Simulation summary

compound; space group; functional; result
Hf6AlSn; #123; r²SCAN; resistivity × MFP, worst axis 25.1 ×10⁻¹⁶ Ω m²
DyFe2Ge2; #139; r²SCAN; "interband contribution to ε2 at 3 eV 10; interband contribution to ε2 at 5 eV 9.5"
C14H10N2O5Zn; #13; r2SCAN+rVV10; "average N Bader charge -0.50 e; average H Bader charge 0.20 e; average Zn Bader charge 1.43 e; average C Bader charge 0.28 e; average O Bader charge -1.27 e"
CaFeNiGe2; #119; r²SCAN; "modulus of rigidity (G) 49.1 GPa; modulus of elasticity in tension 125 GPa; ν 0.27; mass per unit volume 5.91 g cm⁻³; bulk modulus (K) 90.3 GPa; AU 0.10"
Cs3K2AuBi2; R-3m; r2SCAN+rVV10; calculated bandgap energy 1.0 eV
Ho2Pd2In; #127; r²SCAN; "interband contribution to ε2 at 0.5 eV 76; interband contribution to ε2 at 0.75 eV 67; interband contribution to ε2 at 1 eV 38; interband contribution to ε2 at 1.25 eV 23; interband contribution to ε2 at 1.5 eV 18; interband contribution to ε2 at 2 eV 14"
TlV4O8; #8; r2SCAN+U; cell volume per atom 11 Å3/atom
Cs2CuCmCl6; #225; r2SCAN+rVV10; cell volume per atom 28 Å3/atom
Rb2ZnPd2O6; C2/m; r²SCAN; "density-of-states mass of conduction electrons 3.4 m0; effective DOS Nc (T = 300 K) 1.6e+20 per cm³; gap to the next-higher conduction band 0.32 eV; effective mass (holes) 4.6 m0; density of states effective mass of holes 13 m0; effective density of states at the valence band edge at room temperature 1.2e+21 per cm³"
Ag4Zn; #71; r²SCAN; resistivity × MFP, worst axis 9.68 ×10⁻¹⁶ Ω m²
YCrTiO5; #55; r2SCAN+U; "hole effective mass along the b axis 6.8 m0; hole effective mass along the a axis 12 m0; m*h,∥c 28 m0"
Rb2CuScBr6; #225; r2SCAN+rVV10; "density-of-states mass of conduction electrons 15 m0; effective DOS Nc (T = 300 K) 1.5e+21 per cm³; gap to the next-higher conduction band 0.00 eV; effective mass (holes) 1.6 m0; density of states effective mass of holes 10 m0; effective density of states at the valence band edge at room temperature 8.2e+20 per cm³"